First-principles data

At the RPBE//rev-vdW-DF2 level, the reaction HCOOH* → COOH* + H* on Ru(0001) precovered with 1.3 hfac per nm² (1.59 nm² cell, hfac: hexafluoroacetylacetonate) (remark: an adsorbed state may be short-lived) shows an E_a from the adsorbed reactant of 0.65 eV.
According to RPBE//rev-vdW-DF2, MoCl5(a) → MoCl4(a) + Cl(a) on the Mo(110) surface with a preadsorbed aluminum density of 14.3 atoms/nm² (1.12 nm² cell) (remark: it may split as it lands; the top lies below the separated reactants or products) has an E_a from the adsorbed reactant of -0.01 eV.
At the RPBE//rev-vdW-DF2 level, HCHO(ads) → HCO(ads) + H(ads) on Me-amd-precovered (2.5 nm⁻²) Ir(111) (1.61 nm² cell, Me-amd: N,N'-dimethylacetamidinate) shows an E_a from the adsorbed reactant of 0.11 eV and a reverse activation barrier from the separately adsorbed products of 0.67 eV.